Computed values

Crystal; Space group; System; Theory; Remark; Result
reaction Rh(MeCp)(chd)* → Rh(cyclo[C(CH2)CHCHCHCH])(chd)* + H* on Rh(111); -; chd: 1,3-cyclohexadiene; harmonic transition-state theory on RPBE//rev-vdW-DF2; the reactant is unbound in this method, so this means little; "log10 of the forward rate coefficient in s⁻¹ at 200 °C 8.4; log10 of the forward rate coefficient in s⁻¹ at 300 °C 9.1; log10 of the forward rate coefficient in s⁻¹ at 400 °C 9.7"
amorphous InGaZnO4 of low density (4.75 g/cm³); -; "O atom (bonded to 3 In and 1 Zn; 2.72 Å from the defect) at an O vacancy (charge 0; the missing O was bonded to 1 In, 2 Ga and 1 Zn; nearest metals Ga at 1.6 Å, In at 2.1 Å, Ga at 2.2 Å, Zn at 2.5 Å and Ga at 2.9 Å)"; LAK on r2SCAN geometries; "such values missed their lab check; a learned potential made the glass"; oxygen-17 quadrupolar coupling C_Q 1.68 MHz
bare (100) face of TiN; -; reaction Mo(MeCp)(CO)2(NO) → Mo(MeCp)(CO)2* + NO* (Mo(MeCp)(CO)2(NO) = dicarbonyl(methylcyclopentadienyl)(nitrosyl)molybdenum), 1.16 nm² periodic slab, gas held at 10 Pa; transition-state theory on rev-vdW-DF2//r2SCAN+rVV10; "this method missed its lab check on sticking probabilities; a structure isn't fully relaxed; with estimated vibrations"; log10 of the rate constant from the adsorbed state in s⁻¹ at 250 °C -2.6
α-cristobalite SiO2(101) with 4.9 Q³ silanols/nm²; -; "surface O atom (bonded to H and Si, and to Hf of the adsorbate; donating an H bond to O; level with the adsorbate-free surface's top heavy atom) beside intact adsorbed HfI4, surface concentration Γ = 0.61 nm⁻²"; r2SCAN+rVV10; -; "bonded O–H distance 0.98 Å; bonded O–Si distance 1.68 Å; O(surface)-Hf(adsorbate) bond distance 2.28 Å; H-to-acceptor separation in the H bond donated to oxygen 2.10 Å"
initially bare Ru(0001), after adsorbing 23.8 F per nm²; -; removal of one surface atom as RuF2(g), 0.76 nm² cell; r2SCAN+rVV10; "not checked against measurements; a rebuilt layer, which a real surface needn't reach; an upper bound"; removal energy of the most easily removed site found, with surface species providing any ligands 3.85 eV
the aqueous cleavage of the Si-O bond of Si(OSiH3)2(OH)-OSiH3 (a cluster model of SiO2) by NH3; -; 3 further explicit waters, etchant at 1 mol/L, associative path; ωB97M-V/C-PCM//B3LYP-D4; this method missed its lab check; "relative free energy ΔG of the adduct INT3 at 25 °C with the separated reactants as reference 97.5 kJ mol⁻¹; G(INT4, adduct) − G(separated reactants) at 25 °C 97.7 kJ mol⁻¹; Gibbs free energy of the fourth transition state (Si-O bond cleavage) relative to the separated reactants at 25 °C 97.4 kJ mol⁻¹; ΔG of the product complex vs. separated reactants (25 °C) 58.1 kJ mol⁻¹"
C2(ads) on Mo5Si3(110) with Si termination; -; -; rev-vdW-DF2; -; "Bader net charge Q_ads -1.75 e; ΔΦ (after minus before adsorption) at one adsorbate per 1.01 nm² 0.04 eV; top harmonic vibrational frequency of the adsorbed species 1412 cm^-1"
amorphous indium gallium zinc oxide with an atomic ratio of In:Ga:Zn = 2:1:1; -; "In atom (bonded to 6 O; 3.67 Å from the defect) at an O vacancy holding one H (charge +1; as H on metal; the missing O was bonded to 2 In, 1 Ga and 1 Zn; nearest metals In at 2.1 Å, Zn at 2.2 Å, In at 2.2 Å, Ga at 2.5 Å and Zn at 3.0 Å)"; r2SCAN; "such values missed their lab check, which had only other elements; a learned potential made the glass"; "C_Q (e²qQ/h) of ¹¹⁵In -259 MHz; EFG asymmetry parameter η 0.61"
rutile MgF2; P42/mnm; W on Mg's site; DD-RSH-CAM; -; "dNN(W–F) at q = +1 2.04 Å; distance of the W atom from the lattice site, charge +1 0.00 Å; dNN(W–F) at q = 0 2.07 Å; distance of the W atom from the lattice site, charge 0 0.00 Å; dNN(W–F) at q = -2 2.02 Å; distance of the W atom from the lattice site, charge -2 0.81 Å"
aqueous cleavage of the Sb-O bond of Sb(OH)2-OSb(OH)2 (a cluster model of the native oxide of a III-V compound of Sb) by H3PO4; -; explicit solvation by 3 further H2O, 1 mol dm⁻³ etchant, by an associative mechanism; r2SCAN-D4/SMD//B3LYP-D4; "this method missed its lab check; no saddle was found, so a constrained structure stands in for it"; Gibbs energy at 25 °C of the second transition state, where the antimony–oxygen bond breaks, referenced to infinitely separated reactants 3.1 kJ mol⁻¹
gaseous GeMe3(NEt2)⁺; -; doublet, cation of: (diethylamino)trimethylgermane; ωB97X-D3(BJ); -; ZPE 6.835 eV
breakdown of CH3CO already adsorbed on molybdenum (110) into CH3* and CO*; -; -; r2SCAN+rVV10//rev-vdW-DF2; the same calculation in rev-vdW-DF2 missed its lab check; activation energy from the adsorbed reactant 1.42 eV
N occupying the oxygen site in amorphous 5:1:3 In-Ga-Zn oxide; -; O site originally coordinated by Zn (1.99 Å) and two In (2.05 and 2.09 Å); HSE06 (relaxed in HSE06); "a learned potential made the glass; not checked against measurements, and a related check on crystals missed; the RPA puts such levels lower in energy; one site in one model"; charge-state transition level (+1/-1) under the CBM 0.53 eV
formation of acac_ads and H_ads from Hacac_ads on the Ir(211) slab; -; Hacac: acetylacetone (enol), acac: acetylacetonate; optB88-vdW//rev-vdW-DF2; not checked against measurements; energy of reaction with all species adsorbed separately -0.58 eV
model of the native oxide film on cobalt, wurtzite CoO(0001) with bridging OH at a surface density of 5.7 nm⁻²; -; reaction Ru(EtCp)2 → Ru(EtCp)* + EtCp* (Ru(EtCp)2 = bis(ethylcyclopentadienyl)ruthenium), 1.40 nm² periodic slab, gas held at 10 Pa; transition-state theory on r2SCAN+rVV10; "this method missed its lab check on sticking probabilities; a lower path may exist; the product can fall back, so it assumes a further step that takes 1 s; the saddle covers only part of the step; with estimated vibrations"; "log10 of the site-normalized net reaction rate in s⁻¹ at 150 °C, with competing channels neglected -22.2; log10 of the site-normalized net reaction rate in s⁻¹ at 250 °C, with competing channels neglected -20.7; log10 of the site-normalized net reaction rate in s⁻¹ at 350 °C, with competing channels neglected -19.6; log10 of the site-normalized net reaction rate in s⁻¹ at 450 °C, with competing channels neglected -18.9"
cleavage of hydrogen from surface-bound CH3OH, with CH2OH and H both staying adsorbed, on RuAl(100) terminated by aluminum; -; -; rev-vdW-DF2; -; "breaking C-H bond distance at the TS 1.46 Å; ν‡ (magnitude of the imaginary frequency, fixed slab) 1331 cm^-1; transition-state net Bader charge of the adsorbate -0.68 e; zero-point energy contribution to the forward activation barrier -0.18 eV"
aqueous conversion of [Zn(C2H4NO2)2(H2O)2] (octahedral, singlet, ligand bound by 2 amine N and 2 carboxyl O) to [Zn(C2H4NO2)2(H2O)] (trigonal bipyramidal, singlet, ligand bound by 2 amine N and 2 carboxyl O); -; "balanced by liquid water; ligand, in any protonation state: glycinate"; r2SCAN-D4/SMD//B3LYP-D4 with no outer waters; not checked against measurements; ΔG⦵ at 25 °C -0.7 kJ mol⁻¹
GaN (gallium nitride); -; magnesium on the gallium site next to a vacant nitrogen site (MgGa–VN), charge +1, spin 1/2, about Cs symmetry, nucleus: Mg with 3 N at 1.99 to 2.01 Å, part of the defect, 3.44 Å from the atom with the most spin; DD-PBE0 on HSE06 geometries; "this charge is never the stable one; the isotropic part lacks core polarization"; "A_iso(²⁵Mg) -4.57 MHz; ²⁵Mg axial hyperfine parameter b (A∥ = a + 2b) -1.38 MHz"
amorphous InGaO_x (In/Ga = 1/1); -; "O atom (bonded to 3 Ga; 3.09 Å from the defect) at an O vacancy (charge 0; the missing O was bonded to 2 In and 1 Ga; nearest metals Ga at 1.7 Å, In at 1.9 Å, In at 2.0 Å, Ga at 3.7 Å and In at 3.7 Å)"; HSE06 on r2SCAN geometries; "such values missed their lab check; a learned potential made the glass; the structure isn't a minimum in HSE06"; oxygen-17 quadrupolar coupling C_Q 6.56 MHz
the gas-phase dissociative electron attachment e⁻ + CH3F → CH2F + H⁻; -; -; ωB97M-V//ωB97X-D3(BJ); not checked against measurements; 0 K thermochemical threshold energy 3.51 eV
amorphous TiO2 with 4.1 OH per nm²; -; "reaction O-[C3H9Si]* + HfCl4 → O-HfCl3* + [C3H9Si]Cl at a full inhibitor layer of (dimethylamino)trimethylsilane (bound by SiMe3(NMe2) + H* → SiC3H9* + C2H7N; 3.4 per nm²), 1.46 nm² cell, gas at 10 Pa"; transition-state theory on r2SCAN+rVV10; "not checked against measurements; from a constrained structure, not a true saddle; includes a rearrangement of the surface; one patch of a glass that a learned potential made; the top may be a constrained point on the way into the layer; with estimated vibrations"; "log10 of the site-normalized net reaction rate in s⁻¹ at 150 °C, with competing channels neglected -1.9; log10 of the site-normalized net reaction rate in s⁻¹ at 250 °C, with competing channels neglected -1.7; log10 of the site-normalized net reaction rate in s⁻¹ at 350 °C, with competing channels neglected -1.5"
ZnO (zinc oxide); -; calcium on the zinc site (CaZn), neutral, defect concentration 1 × 10²⁰ cm⁻³; PBEsol (partly with r2SCAN force constants) + T-matrix and Boltzmann transport; "the same calculation in r2SCAN missed its lab check; the longest shear waves are probably too slow"; "mean rate of pure mass-difference scattering of phonons by defects at 0.5 THz 0.0019 ns⁻¹; mean rate of pure mass-difference scattering of phonons by defects at 1 THz 0.028 ns⁻¹"
gaseous Mo(CO)2(N2)⁻; -; doublet, anion of: dicarbonyl(dinitrogen)molybdenum; ωB97X-D3(BJ); -; "ZPE 0.679 eV; lowest harmonic vibrational wavenumber 88 cm^-1; highest harmonic frequency 2233 cm^-1"
the gas-phase reaction Ti(CF3)Cl3 → TiCl3 + CF3; -; -; PBE0-D3(BJ); -; "r(Ti-C), leaving ligand, reactant geometry 2.132 Å; total Wiberg-Mayer bond index to the leaving ligand 0.74; compliance-based force constant of the bond that breaks 190 N/m; Bader charge of the leaving ligand in the reactant -0.46 e; De (frozen fragment geometries) 212 kJ mol⁻¹"
gaseous Co(CO)(NO)⁺; -; cation of: carbonyl(nitrosyl)cobalt; ωB97M-V//ωB97X-D3(BJ); spin-contaminated; ground state multiplicity M 2
AlSb (aluminum antimonide); -; phosphorus on the aluminum site (PAl); r2SCAN+rVV10 with HSE06 band edges; such peaks were too low in GaN; photoluminescence peak energy for radiative recombination of a conduction-band electron with the defect in charge state +1 0.85 eV
beta-Si3N4; P63/m; Si on N's site next to a vacancy of N, on the N site with 3 Si neighbours at a mean 1.73 Å and the N site with 3 Si neighbours at a mean 1.74 Å, net spin 1 μB at charge +1 and 0 μB at charge 0, in a metastable form at charge +1; HSE06; such values missed their lab check; "E_rel (q = +1, from the q = 0 geometry) 0.82 eV; Huang–Rhys S of the final charge state +1 after a vertical transition at the geometry of charge state 0 16; ħΩ (charge +1, +1/0 configuration coordinate) 43 meV; E_rel (q = 0, from the q = +1 geometry) 0.97 eV; Huang–Rhys S of the final charge state 0 after a vertical transition at the geometry of charge state +1 17; ħΩ (charge 0, +1/0 configuration coordinate) 49 meV"
cyclo[CH(SiH3)CHCHCHCH]* decomposition to adsorbed cyclopentadienyl and SiH3* over Si-terminated tetragonal MoSi2(112); -; -; RPBE//rev-vdW-DF2; "not checked against measurements; the surface itself rearranges"; energy of reaction with all species adsorbed separately -0.19 eV
the reaction SiF2(CH3)2* → SiF(CH3)2* + F* on W(110); -; -; RPBE//rev-vdW-DF2; "DFT didn't follow the whole path; the reactant is unbound in this method, so this means little"; activation energy from the adsorbed reactant 0.57 eV
oxygen interstitial defect in a-In-Ga-O, In/Ga = 2/1; -; at a site where it rests at charge 0 as a peroxide ion, with O bonded to Ga at 2.02 Å, Ga at 2.02 Å, In at 2.30 Å, and O bonded to In at 2.20 Å, In at 2.21 Å; r2SCAN; "a learned potential made the glass; not checked against measurements, and a related check on crystals missed; the RPA puts such levels lower in energy; one site in one model"; charge-state transition level (0/-2) under the CBM 0.62 eV
TiSi2; Fddd; S migration by the interstitial mechanism, at rest S takes a site of Si and pushes that atom out, with a the shortest axis and c the longest, in the fastest direction, along [001], under 1 bar of S2, as if the solution stayed dilute and no compound formed; r2SCAN + harmonic transition-state theory; not checked against measurements; "log10 P (permeability in atoms/m/s, T = 100 °C) -21.9; log10 P (permeability in atoms/m/s, T = 400 °C) -4.2; log10 P (permeability in atoms/m/s, T = 800 °C) 4.0"
OSG network (SiCOH) of composition Si27C18O45H54 with 1.5 silicon atoms per CH3 group; -; one HF molecule, at the minimum-energy site of one simulation cell, centre 2.61 Å from the closest atom of the guest-free glass, closest contact H···O = 1.69 Å; r2SCAN+rVV10; "not checked against measurements; the glass is a bond-switching model"; "gas insertion energy E_ins (w.r.t. the free gas, negative for binding) -0.54 eV; vibrational zero-point contribution to the solution energy E_sol 0.07 eV"